formula  space group  system  theory  result
trigonal HfSSe  P3m1, trigonal  ordering with P3m1 symmetry, 25% of pairs unlike  PBE+D3(BJ)  unit-cell edge length a 3.659 Å; unit cell dimension c 23.67 Å; crystal density 7.008 g/cm³; average nearest-neighbor distance 2.590 Å
monoclinic PtNi₃  P2/m, monoclinic  4 GPa  GGA-PBE  unit-cell edge length a 2.575 Å; length of lattice vector b 4.290 Å; unit cell dimension c 4.423 Å; crystal density 12.63 g/cm³; average nearest-neighbor distance 2.484 Å; shortest Ni nearest-neighbour distance 2.471 Å
trigonal Ti₂TaWN₄  P3m1, trigonal  ε_biax = +3% in the (0001) plane  GGA-PBEsol  unit-cell edge length a 2.964 Å; unit cell dimension c 10.99 Å; crystal density 10.26 g/cm³; average nearest-neighbor distance 2.165 Å; shortest N nearest-neighbour distance 2.147 Å; distance from N to its farthest first-shell neighbor 2.253 Å
Zr₂TiS₃Se₃  -  freestanding sheet  GGA-PBE  unit-cell edge length a 6.334 Å; average nearest-neighbor distance 2.525 Å; distance between the outermost atomic planes 3.000 Å